Calculated properties

According to r²SCAN+U, MnO9P3Rb [Pnma, orthorhombic] has an O 2p electron count per atom (filled states) of 5.0 and an occupied O 2p band centre relative to the VBM of -4.24 eV. At the r²SCAN+rVV10 level, Br12HgMg5 [C2/m, monoclinic] shows a Hg 5d electron count per atom (filled states) of 10, an occupied Hg 5d band centre relative to the VBM of -5.46 eV, a Br 4p electron count per atom (filled states) of 5.7 and an occupied Br 4p band centre relative to the VBM of -1.68 eV. At the r2SCAN meta-GGA level, Ag6AuIn [P-6m2, hexagonal] shows an Ag 4d electron count per atom (filled states) of 9.8, a centre of gravity of the occupied Ag 4d states with respect to the Fermi energy of -4.87 eV, an Au 5d electron count per atom (filled states) of 9.8, a centre of gravity of the occupied Au 5d states with respect to the Fermi energy of -4.23 eV, an In 5s electron count per atom (filled states) of 1.4 and a centre of gravity of the occupied In 5s states with respect to the Fermi energy of -5.97 eV. At the r2SCAN meta-GGA level, Ir2TaAl [P4/mmm] shows an Ir 5d electron count per atom (filled states) of 8.0, a centre of gravity of the occupied Ir 5d states with respect to the Fermi energy of -3.40 eV, a Ta 5d electron count per atom (filled states) of 3.9, a centre of gravity of the occupied Ta 5d states with respect to the Fermi energy of -2.94 eV, an Al 3p electron count per atom (filled states) of 2.3 and a centre of gravity of the occupied Al 3p states with respect to the Fermi energy of -4.81 eV.